HSE06 hybrid DFT run on NiCu2Al2 [R3m], Ga substituting for Al (next to 6 Al and 6 Cu), 1 in 14 finished: electronic density of states near the Fermi level (within about 0.4 eV) = 0.322 states/eV per atom
DFT (PBEsol) run on Ru3CoAgAl5 [Cm] finished: electronic density of states near the Fermi level (within about 0.4 eV) = 0.531 states/eV per atom, spin polarisation in the vicinity of the Fermi level = -31.89 %, highest spin moment of any atom = 1.775 Bohr magnetons